compound  case  functional  remark  result
rearranged form of amorphous InGaZnO4 with OH, after replacing 3.4 OH per nm² by F  reaction OH(surface) + HF(g) → F(surface) + H2O(g), 1.16 nm² cell  RPBE//r2SCAN+rVV10  not checked against measurements; one patch of a glass that a learned potential made  average ΔE of reaction over the coverage range from zero to the present coverage -0.34 eV; incremental reaction energy, averaged from 1.7 per nm² up to this coverage -0.16 eV
regular Si-Si bond with added 2 H near the interface of nitrided SiO2 on Si(001)  1.2 Å from interface 1 on the Si side  HSE06  one site in one model; not checked against measurements  passivation energy relative to H₂ molecules (negative if exothermic) with the Fermi level at Si midgap -0.19 eV
an O vacancy near the interface of amorphous HfO2 on amorphous In3GaZn2O8  2.9 Å into the amorphous In3GaZn2O8 from interface 1, at a site bonded to 2 Ga + 2 In, Fermi level at the VBM of amorphous In3GaZn2O8, against O2 molecules  HSE06  one site in one model; a charge may be bound only by the small cell; not checked against measurements  defect formation energy in charge state +1 1.22 eV
amorphous SiO2 with 4.1 OH per nm²  HfCl4 adsorbed on a full inhibitor layer of pivalic acid (bound by tBuCOOH + OH* → C5H9O2* + H2O; 2.8 per nm²), less one molecule per cell,, 1.45 nm² cell  ωB97M-V//r2SCAN+rVV10  not checked against measurements; one patch of a glass that a learned potential made; the slab has a lower form  non-dissociative adsorption energy (negative if bound) -1.28 eV